DFT results

At the r²SCAN+rVV10 level, Zr<sub>3</sub>Al<sub>3</sub>C<sub>5</sub> (0001) deposited on MnAs (10-11) shows a work of separation of 2.30 J/m², a shortest distance across of 2.45 Å and a contact potential of -1.71 eV. At the r²SCAN+rVV10 level, Pm-3m CuAu3(110) on Fd-3m La2Zr2O7(110) shows a shortest distance across of 1.93 Å and an interface dipole of 1.44 eV. According to r²SCAN, the interface between largely disordered Y and Al<sub>2</sub>O<sub>3</sub>, interfacial oxygen 4.5 nm⁻² (remark: a learned potential made the glass) has a work function of the parted electrode of 3.317 eV. According to r²SCAN with HSE06 band edges, an Ir<sub>2</sub>Si/c-BN (110) Schottky contact (remark: this method failed its lab check) has an electron barrier of 3.06 eV and a hole barrier of 2.72 eV. According to r²SCAN+rVV10, a film of Y (0001) on TaSi<sub>2</sub> (0001) (C40 structure) has a spacing of 2.25 Å. At the dielectric-dependent PBE0 level, Al<sub>2</sub>Ca<sub>2</sub>O<sub>5</sub> deposited on 4H-SiC (remark: a learned potential made the glass) shows a theoretical insulator gap of 6.349 eV. At the r²SCAN level, crystalline V3AlN4 on amorphous ZrO2 with 4.5 O/nm² between them (remark: a learned potential made the glass) shows a work function of the parted electrode of 6.125 eV. At the r²SCAN+rVV10 with HSE06 band edges level, a film of Pb (111) on MgO (001) (rock salt structure) shows an electron barrier of 3.66 eV. At the r²SCAN+rVV10 level, TiAlN<sub>2</sub> (001) [rock salt (100)] deposited on Ca<sub>2</sub>PI (10-14) shows a shortest distance across of 2.55 Å and an interface dipole of -0.81 eV. At the r²SCAN+rVV10 level, Ti (0001) deposited on YOF (0001) (remark: this method failed a lab check: work of separation) shows a work of separation of 0.92 J/m². At the r²SCAN with hybrid band edges level, Al<sub>0.5</sub>B<sub>0.5</sub>O<sub>0.33</sub>N<sub>0.78</sub> deposited on GaN (remark: a learned potential made the glass) shows a hole barrier of -0.454 eV. At the r²SCAN+rVV10 level, a film of Bi (0001) on NiGe (011) (MnP structure) shows a work of separation of 1.01 J/m², a work of adhesion (at most twice the metal's surface energy) of 0.62 J/m², a contact angle of 0 degrees and a spacing of 1.56 Å.